DFT results

With DFT-r2SCAN, we obtain for substitutional N at the O site in a-InGaZnO with In:Ga:Zn = 1:4:1 (charge -1, as a nitride ion, with N bonded to Ga at 1.83 Å, Ga at 1.98 Å, Ga at 2.01 Å, In at 2.21 Å) (remark: a learned potential made the glass) a highest harmonic LVM wavenumber of the defect in a rigid host of 765 cm⁻¹ and a net charge on that N (Bader partitioning) of -1.61 e.

With DFT-r2SCAN, we obtain for F_O in amorphous In-Zn oxide (In:Zn = 1:5) (charge -1, as a fluoride ion, with two electrons trapped near it, with F bonded to Zn at 1.99 Å, Zn at 2.06 Å, Zn at 2.24 Å, Zn at 2.43 Å) (remark: a learned potential made the glass; in a larger cell the conduction band may take its electrons) a highest harmonic LVM wavenumber of the defect in a rigid host of 365 cm⁻¹ and a net charge on that F (Bader partitioning) of -0.81 e.

With DFT-r2SCAN, we obtain for a single water molecule incorporated molecularly or as two hydroxyl groups in amorphous indium gallium zinc oxide (In:Ga:Zn = 1:2:1) (charge 0, as two hydroxyls, with O bonded to Ga at 1.88 Å, In at 2.18 Å, and O bonded to Ga at 1.90 Å, In at 2.33 Å) (remark: a learned potential made the glass) a highest harmonic LVM wavenumber of the defect in a rigid host of 3554 cm⁻¹ and a mean Bader charge on those oxygen atoms of -1.29 e.

With DFT-r2SCAN, we obtain for interstitial Cl in amorphous In-Ga-Zn oxide (In:Ga:Zn = 4:1:1) (charge -1, as a chloride ion, with Cl bonded to Ga at 2.57 Å, Zn at 2.72 Å, Zn at 2.82 Å, In at 2.82 Å) (remark: a learned potential made the glass) a highest harmonic LVM wavenumber of the defect in a rigid host of 209 cm⁻¹ and a net charge on that Cl (Bader partitioning) of -0.71 e.

With DFT-r2SCAN, we obtain for O interstitial in amorphous In-Ga-Zn-O (In:Ga:Zn = 2:1:1) (charge -2, as an oxide ion, with O bonded to Ga at 1.90 Å, Zn at 1.94 Å, Zn at 2.05 Å, Ga at 2.07 Å) (remark: a learned potential made the glass) a highest harmonic LVM wavenumber of the defect in a rigid host of 537 cm⁻¹ and a net charge on that O (Bader partitioning) of -1.29 e.

With DFT-r2SCAN, we obtain for N on O's site in amorphous In-Ga-Zn oxide (In:Ga:Zn = 2:2:1) (charge -1, as a nitride ion, with N bonded to Ga at 1.89 Å, Ga at 1.91 Å, In at 2.11 Å, In at 2.35 Å) (remark: a learned potential made the glass) a highest harmonic LVM wavenumber of the defect in a rigid host of 667 cm⁻¹ and a net charge on that N (Bader partitioning) of -1.61 e.

With DFT-r2SCAN, we obtain for Cl on O's site in amorphous In-Zn oxide (In:Zn = 1:3) (charge +1, as a chloride ion, with Cl bonded to Zn at 2.30 Å, Zn at 2.33 Å, Zn at 2.41 Å, In at 2.61 Å) (remark: a learned potential made the glass) a highest harmonic LVM wavenumber of the defect in a rigid host of 282 cm⁻¹ and a net charge on that Cl (Bader partitioning) of -0.63 e.

With DFT-r2SCAN, we obtain for substitutional N at the O site in a-InGaZnO with In:Ga:Zn = 2:1:2 (charge -1, as a nitride ion, with N bonded to Zn at 1.96 Å, Zn at 1.97 Å, In at 2.10 Å, In at 2.12 Å) (remark: a learned potential made the glass) a highest harmonic LVM wavenumber of the defect in a rigid host of 681 cm⁻¹ and a net charge on that N (Bader partitioning) of -1.51 e.